{"formula": "Ca3PdSn5", "sg": "P-62m", "xc": "r2SCAN", "ΔH_f [eV atom⁻¹]": -0.63}
{"formula": "Cs2CaYbSb2", "sg": "P-4m2", "xc": "r2SCAN+rVV10", "average electron effective mass [m_e]": 0.41}
{"formula": "AgO8V3", "sg": "P2_1/m", "xc": "r2SCAN", "average electron effective mass [m_e]": 2.70}
{"formula": "LaHfNbO6", "sg": "P-31c", "xc": "r2SCAN", "average electron effective mass [m_e]": 5.70}
{"formula": "LaNa3Pu2Se6", "sg": "C2/m", "xc": "r2SCAN+rVV10", "V/N [Å³ per atom]": 26.9}
{"formula": "CaGa2O12Se4", "sg": "P-1", "xc": "HSE06", "computed minimum direct band gap [eV]": 5.72, "computed energy gap including spin-orbit interaction [eV]": 5.70}
{"formula": "Al2Ga2GeO8", "sg": "C2/m", "xc": "r2SCAN", "E_above_hull [meV/atom]": 23, "cohesive energy per atom [eV atom⁻¹]": 5.52, "crystal density [g/cm3]": 4.81}
{"formula": "L12 GeMn3", "xc": "r2SCAN", "avg. Bader vol. (Mn) [Å^3]": 12.5, "avg. Bader vol. (Ge) [Å^3]": 17.8}
{"formula": "Cr6Ir5Ru", "sg": "Immm", "xc": "r2SCAN", "V/N [Å³ per atom]": 13.6}
{"formula": "AlBiGa2Se6", "sg": "C2/c", "xc": "r2SCAN+rVV10", "elastic stiffness constant C11 [GPa]": 22.5, "elastic stiffness constant C12 [GPa]": 9.1, "elastic stiffness constant C13 [GPa]": 14.6, "elastic stiffness constant C22 [GPa]": 37.4, "elastic stiffness constant C23 [GPa]": 18.3, "elastic stiffness constant C33 [GPa]": 44.3}
{"formula": "PS2Se2Y", "sg": "P-1", "xc": "r2SCAN+rVV10", "main component V_zz of the EFG tensor at Y [×10²¹ V/m²]": -3.72, "asymmetry parameter of the electric field gradient at Y": 0.78, "main component V_zz of the EFG tensor at P [×10²¹ V/m²]": -1.79, "asymmetry parameter of the electric field gradient at P": 0.35}
{"formula": "Cl2CuO12Te4Zn4", "sg": "P-1", "xc": "r2SCAN", "E_above_hull [meV/atom]": 0.0, "cohesive energy per atom [eV atom⁻¹]": 3.69, "crystal density [g/cm3]": 4.87, "heat of formation with spin-orbit effects included [eV atom⁻¹]": -1.268}
{"formula": "YPd3S4", "sg": "Pm-3n", "xc": "r2SCAN", "shear modulus [GPa]": 28.1, "Young's modulus (Y) [GPa]": 78.1, "Poisson's ratio": 0.39, "crystal density [g/cm3]": 6.00, "bulk modulus [GPa]": 116, "universal anisotropy index (5G_V/G_R + K_V/K_R − 6)": 0.41}
{"formula": "Zr3Pt2In3", "sg": "P-62m", "xc": "r2SCAN", "ΔH_f [eV atom⁻¹]": -0.80}
{"formula": "C12H8IN3", "sg": "P-1", "xc": "r2SCAN+rVV10", "effective mass m_n* for electrons 21° away from the a axis [m_e]": 5.4, "electron effective mass along an axis tilted 6 degrees from [111] [m_e]": 7.2, "m_e* at 19° from b [m_e]": 12}
{"formula": "As2MoS", "sg": "C2/m", "xc": "r2SCAN", "shear modulus [GPa]": 42.1, "Young's modulus (Y) [GPa]": 105, "Poisson's ratio": 0.25, "crystal density [g/cm3]": 5.73, "bulk modulus [GPa]": 67.1, "universal anisotropy index (5G_V/G_R + K_V/K_R − 6)": 0.53}
{"formula": "CuN2STi4", "sg": "P-6m2", "xc": "r2SCAN", "ρλ along the worst axis [×10⁻¹⁶ Ω m²]": 21.7}
{"formula": "NaEu(SeO4)2", "sg": "P-1", "xc": "r2SCAN shifted to the HSE06 gap", "real part of the refractive index at 589 nm with the electric field 24° off the b axis": 1.78, "refractive index at 589 nm at 53° to the c axis": 1.80, "refractive index for 589 nm light polarised at an angle of 40° to the a-axis": 1.86}
{"formula": "SrY6Te8", "sg": "Fm-3m", "xc": "r2SCAN+rVV10", "incompressibility [GPa]": 57}
{"formula": "Ga2NdNi", "sg": "Cmmm", "xc": "r2SCAN", "Drude plasma energy ħΩ_p [eV]": 4.44, "rms electron group velocity at E_F [×10⁵ m/s]": 5.04, "λ × ρ_0 [×10⁻¹⁶ Ω m²]": 13.0, "minimum plasma frequency [eV]": 2.25, "largest principal plasma frequency [eV]": 5.34, "resistivity–mean free path product along the best axis [×10⁻¹⁶ Ω m²]": 8.77}
{"formula": "BaCl8Pb3", "sg": "I4/mmm", "xc": "HSE06", "computed electronic band gap [eV]": 4.29}
{"formula": "Y2RhPtIn4", "sg": "Amm2", "xc": "r2SCAN", "g(E_F) [per eV per atom]": 0.52}
{"formula": "CaTa2N4", "sg": "Cmcm", "xc": "r2SCAN", "energy offset between the first and second valence bands [eV]": 0.35}
{"formula": "calcium titanium oxide", "sg": "R-3", "xc": "r2SCAN", "E_above_hull [meV/atom]": 49, "cohesive energy per atom [eV atom⁻¹]": 6.46, "crystal density [g/cm3]": 3.73, "measured": "CaTiO3 (Pnma): density 4.1 g/cm³ (293 K)"}